Simulation summary

With HSE06-D3(BJ) on r²SCAN+rVV10 geometries, we obtain for one Ne atom on free-standing monolayer 1H-WS2 with a vacancy of one W and three of its S neighbours (cut from the upper face) (TS geometry for crossing the membrane) (remark: the defect has reconstructed, with an atom moved to another site) a theoretical gap between the highest occupied and lowest unoccupied states at Γ for a sheet supercell of 77 atoms of 0.99 eV.
With r²SCAN+rVV10, we obtain for one F atom on freestanding h-BN monolayer with a 6-atom vacancy cluster (one hexagon) (at its landing spot on the sheet) a theoretical gap between the highest occupied and lowest unoccupied states at Γ for a sheet supercell of 66 atoms of 0.31 eV.
Calculations on a single Ar atom on free-standing monolayer 1H-WSe2 with two Se vacancies, one per face, as close together as possible (at the equilibrium physisorption geometry) with HSE06-D3(BJ) on r²SCAN+rVV10 geometries yield a theoretical gap between the highest occupied and lowest unoccupied states at Γ for a sheet supercell of 79 atoms of 1.68 eV.
With HSE06-D3(BJ) on r²SCAN+rVV10 geometries, we obtain for one CH4 molecule on free-standing monolayer h-BN with a 13-atom hole (the three rings about one B) whose 9 rim atoms each carry one H (in its physisorption well on the way in) a theoretical gap between the highest occupied and lowest unoccupied states at Γ for a sheet supercell of 92 atoms of 5.68 eV.